Calculated properties

With r²SCAN+rVV10, we obtain for TaTi3Bi2P2 (space group P3m1) a reflectance (589 nm) of 48.16 %, a refractive index at 589 nm of 3.112, an Im(ñ) at 589 nm of 2.665, a refractive index at 193 nm of 1.713 and an Im(ñ) at 193 nm of 2.391.
Calculations on CuPd (space group R-3m, no. 166) with r2SCAN meta-GGA yield a reflectance (589 nm) of 65.36 %, a refractive index at 589 nm of 2.123, an Im(ñ) at 589 nm of 3.842, a refractive index at 193 nm of 1.076 and an Im(ñ) at 193 nm of 1.639.
Calculations on GaV₂ (space group Cmcm, no. 63) with r2SCAN meta-GGA (remark: doubtful: the cells may differ in a second way, such as a distortion that only some of them made, so their differences needn't come from the stated change) yield a reflectance (589 nm) of 56.04 %, a refractive index at 589 nm of 4.030, a refractive index at 193 nm of 1.905 and an Im(ñ) at 193 nm of 2.432.
Calculations on RuZrSi (space group P-62m, no. 189) (+1.5% [11-20] uniaxial strain) with r2SCAN meta-GGA (remark: doubtful: the k-mesh, or the interpolation on it, may be too coarse) yield a reflectance (589 nm) of 53.69 %, a refractive index at 589 nm of 4.231 and an Im(ñ) at 589 nm of 3.030.
Calculations on PdCo₂GeSi₂ (space group P4/mmm, no. 123) with optB86b-vdW yield a reflectance (589 nm) of 53.44 %, a refractive index at 589 nm of 2.397, an Im(ñ) at 589 nm of 3.009, a refractive index at 193 nm of 1.889 and an Im(ñ) at 193 nm of 2.875.
With r2SCAN meta-GGA, we obtain for In₃PAsSb (space group Pm, no. 6) (-1.2% [100] uniaxial strain) a reflectance (589 nm) of 38.68 %, a refractive index at 589 nm of 4.006, a refractive index at 193 nm of 1.055 and an Im(ñ) at 193 nm of 2.345.
Calculations on Al₂Co₃Nb (space group P4/mmm, no. 123) with DFT (PBEsol) yield a reflectance (589 nm) of 56.90 %, a refractive index at 589 nm of 3.253, an Im(ñ) at 589 nm of 3.478, a refractive index at 193 nm of 1.624 and an Im(ñ) at 193 nm of 2.298.
With HSE06+BSE, we obtain for Al4CO4 (space group Cmc21) (-0.5% uniaxial strain along [100]) a reflectance (589 nm) of 9.838 % and a refractive index at 589 nm of 1.914. When unstrained Al4CO4 (orthorhombic) is measured, the refractive index is 1.985 (at 589 nm, least principal value).
Calculations on SnGaLa (space group P6/mmm, no. 191) with v2-sregTM yield a reflectance (589 nm) of 58.34 %, a refractive index at 589 nm of 2.970, an Im(ñ) at 589 nm of 3.571, a refractive index at 193 nm of 0.859 and an Im(ñ) at 193 nm of 2.310.
Calculations on Sn₂Co₂Ni (space group Pmma, no. 51) with r2SCAN meta-GGA (remark: doubtful) yield a reflectance (589 nm) of 45.58 %, a refractive index at 589 nm of 2.667, an Im(ñ) at 589 nm of 2.482, a refractive index at 193 nm of 1.738 and an Im(ñ) at 193 nm of 2.320.
With r2SCAN meta-GGA, we obtain for Co₅Sc₄Mg (space group P4/mmm, no. 123) (same cell size and shape as MgV₄Co₅) a reflectance (589 nm) of 50.62 %, a refractive index at 589 nm of 2.197, an Im(ñ) at 589 nm of 2.753, a refractive index at 193 nm of 1.502 and an Im(ñ) at 193 nm of 2.773.
Calculations on Rh₈Nb (space group I4/mmm, no. 139) with r2SCAN meta-GGA yield a reflectance (589 nm) of 67.80 %, a refractive index at 589 nm of 3.423, an Im(ñ) at 589 nm of 4.792, a refractive index at 193 nm of 0.702 and an Im(ñ) at 193 nm of 2.247.
Calculations on Al₄N₂PAs (space group Pmm2, no. 25) with rev-vdW-DF2 yield a reflectance (589 nm) of 26.36 %, a refractive index at 589 nm of 2.825, an Im(ñ) at 589 nm of 0.846, a refractive index at 193 nm of 1.740 and an Im(ñ) at 193 nm of 1.837.
With DFT (PBEsol), we obtain for W2AlInSe8 (space group Cm) a reflectance (589 nm) of 39.51 %, an Im(ñ) at 589 nm of 1.929, a refractive index at 193 nm of 1.743 and an Im(ñ) at 193 nm of 2.189.
With HSE06+BSE, we obtain for LiNbO3-type ZnGeO₃ ((11-20) plane strained biaxially by -1.6%) a reflectance (589 nm) of 12.01 % and a refractive index at 589 nm of 2.061.
With r2SCAN meta-GGA, we obtain for YAu4Ag2 (space group I4/mmm) a reflectance (589 nm) of 70.49 %, a refractive index at 589 nm of 1.416, an Im(ñ) at 589 nm of 3.655 and an Im(ñ) at 193 nm of 1.631.